First-principles data

## B2 ruthenium monosilicide, (001)-plane biaxial strain: +1%
GGA-PBE results
average DOS within approximately ±0.2 eV of the Fermi level: 0.124 states/eV per atom

## Fe2AlB2 (Cmmm, no. 65)
SevenNet-l3i5 (machine-learned potential) results
enthalpy of formation: -0.44 eV atom⁻¹

## W2Mo5CrN8 (Pm, no. 6)
SevenNet-0 (machine-learned potential) results
enthalpy of formation: -0.40 eV atom⁻¹

## Mg2SiO4 (Fd-3m)
TPSS results
remark: doubtful: it includes the strain energy of another functional's geometry
enthalpy of formation: -2.86 eV atom⁻¹
observed: formation enthalpy = -3.1492 eV/atom (ringwoodite, 298 K)

## Li4FeAl3O8 (R-3m, no. 166)
PBE+U results
enthalpy of formation: -2.79 eV atom⁻¹

## NbSeI2, two-dimensional structure, biaxially strained in plane by +2.4%
GGA-PBE results
theoretical bandgap: 0.77 eV

## ditungsten nitride (W2N) (I41/amd, no. 141)
LDA results
enthalpy of formation: -0.40 eV atom⁻¹
observed: W2N (face-centred cubic, Fm-3m): formation enthalpy = -17.2 kcal/mol

## NbMoSe2Te2 (P-6m2, no. 187)
PBE+D3(BJ) results
density: 7.469 g cm⁻³
nearest-neighbor distance averaged over all atoms: 2.663 Å
length of lattice vector a: 3.395 Å
length of lattice vector c: 13.40 Å
average distance from the Nb site to its 6 nearest neighbors: 2.773 Å

## ordered InP0.25Sb0.75 (Pmm2, no. 25), +2.4% [001] uniaxial strain
GGA-PBEsol results
length of lattice vector a: 4.465 Å
unit-cell edge length b: 8.952 Å
length of lattice vector c: 6.480 Å
density: 5.485 g cm⁻³
nearest-neighbor distance averaged over all atoms: 2.697 Å
minimum first-shell distance around Sb: 2.798 Å

## CoAu2Cu (C2/m, no. 12), sheared by +6.75% between the [100] and [010] axes
WC results
net magnetization: 0.43 Bohr magnetons per atom

## WRu3 (P63/mmc, no. 194)
PW91 results
average DOS within approximately ±0.2 eV of the Fermi level: 1.021 states/eV per atom

## ordered Ge0.5Sn0.5SSe, two-dimensional structure
HSE06 results
theoretical smallest valence-to-conduction band gap at the same k-point: 1.140 eV

## AlB2N3 (Cmcm), at 4 GPa
HSE06@PBE results
theoretical smallest valence-to-conduction band gap at the same k-point: 4.307 eV

## W2S3Se (Cm), +2% biaxial strain in the (100) plane
PET-OMAD-S+D3(BJ) (machine-learned potential) results
volume per atom: 17.6 Å³/atom

## ordered Ge0.25Si0.75O2 (Immm, no. 71)
r²SCAN results
reciprocal of the direction-averaged inverse hole effective mass: 1.265 m_0

## CuNiRh4S8 (F-43m, no. 216)
GGA-PBE results
average DOS within approximately ±0.4 eV of the Fermi level: 0.607 states/eV per atom